Simulation summary

amorphous Al2O3 with 7.2 OH per nm², reaction SiCl4 → SiCl3* + Cl*, 1.11 nm² cell, gas at 10 Pa | transition-state theory on optB88-vdW//r2SCAN+rVV10 (remark: r2SCAN+rVV10 missed its lab check on sticking probabilities; a higher saddle may lie on the way; includes a surface proton's move; one patch of a glass that a learned potential made; other bonds change too; the slab has a lower form; with estimated vibrations) | log10 of the rate constant of the reaction from the adsorbed state in s⁻¹ (250 °C) 10.6
bare W(110) slab, reaction Mo(NMe2)4 → Mo(NMe2)3* + NMe2* (Mo(NMe2)4 = tetrakis(dimethylamido)molybdenum) at a full inhibitor layer of acetic acid (bound by AcOH → C2H3O2* + ½ H2; 7.4 per nm²), less one molecule per cell,, 1.48 nm² surface unit cell, gas-phase pressure of 10 Pa | transition-state theory on rev-vdW-DF2//r2SCAN+rVV10 (remark: not checked against measurements; from a constrained structure, not a true saddle; the inhibitors move aside, over an unknown barrier; with estimated vibrations) | log10 of the rate constant of the reaction from the adsorbed state in s⁻¹ (250 °C) -33.3
OH-terminated amorphous HfO2 (6.7 OH nm⁻²), reaction O-H* + Hf(MeCp)2Me(OMe) → O-Hf(MeCp)2(OMe)* + CH4 (Hf(MeCp)2Me(OMe) = methoxo(methyl)bis(methylcyclopentadienyl)hafnium) at a full inhibitor layer of butanethiol (bound by BuSH + OH* → C4H9S* + H2O; 3.3 per nm²), less one molecule per cell,, 1.19 nm² surface unit cell, gas-phase pressure of 10 Pa | transition-state theory on rev-vdW-DF2//r2SCAN+rVV10 (remark: not checked against measurements; one patch of a glass that a learned potential made; with estimated vibrations) | log10 of the rate constant of the reaction from the adsorbed state in s⁻¹ (250 °C) 4.0
OH-terminated amorphous SiO2 (4.1 OH nm⁻²), reaction O-H* + Hf(NMe2)4 → O-Hf(NMe2)3* + HNMe2 (Hf(NMe2)4 = tetrakis(dimethylamido)hafnium) at a full inhibitor layer of butylphosphonic acid (bound by BuPO3H2 + OH* → PC4H10O3* + H2O; 3.4 per nm²), less one molecule per cell,, 1.45 nm² surface unit cell, gas-phase pressure of 10 Pa | transition-state theory on ωB97M-V//r2SCAN+rVV10 (remark: not checked against measurements; a higher saddle may lie on the way; an unconfirmed saddle; one patch of a glass that a learned potential made; the slab has a lower form; with estimated vibrations) | log10 of the rate constant of the reaction from the adsorbed state in s⁻¹ (250 °C) 10.8
amorphous Si3N4 surface with 4.3 NH2 nm⁻² and 4.3 NH nm⁻², reaction RuO4 → RuO4* (in which the surface's Si-N bond parts) at a full inhibitor layer of 1,2,4-triazole (bound by triazole + NH2* → C2H2N3* + NH3; 3.4 per nm²), less one molecule per cell,, 1.16 nm² surface unit cell, gas-phase pressure of 10 Pa | transition-state theory on rev-vdW-DF2//r2SCAN+rVV10 (remark: not checked against measurements; from a constrained structure, not a true saddle; its edge-sharing tetrahedra may be unusually reactive; one patch of a glass that a learned potential made; the slab has a lower form; with estimated vibrations) | log10 of the rate constant of the reaction from the adsorbed state in s⁻¹ (250 °C) -21.3
bare Ru(0001), reaction HfCp2Cl2 → C10H9Cl2Hf* + H* (by C-H scission; HfCp2Cl2 = dichlorobis(cyclopentadienyl)hafnium) at a full inhibitor layer of acetic acid (bound by AcOH → C2H3O2* + ½ H2; 7.6 per nm²), 1.57 nm² cell, gas at 10 Pa | transition-state theory on optB88-vdW//r2SCAN+rVV10 (remark: not checked against measurements; a surface atom is drawn up, over an unknown barrier; from a constrained structure, not a true saddle; with estimated vibrations) | log10 of the rate constant of the reaction from the adsorbed state in s⁻¹ (250 °C) -41.9
bare Mo(110) slab, reaction GaMe3 → GaMe2* + Me* (GaMe3 = trimethylgallium) at a full inhibitor layer of aniline (bound by aniline → C6H6N* + ½ H2; 2.6 per nm²), less one molecule per cell,, 1.54 nm² surface unit cell, gas-phase pressure of 10 Pa | transition-state theory on optB88-vdW//r2SCAN+rVV10 (remark: not checked against measurements; from a constrained structure, not a true saddle; with estimated vibrations) | log10 of the rate constant of the reaction from the adsorbed state in s⁻¹ (250 °C) 13.0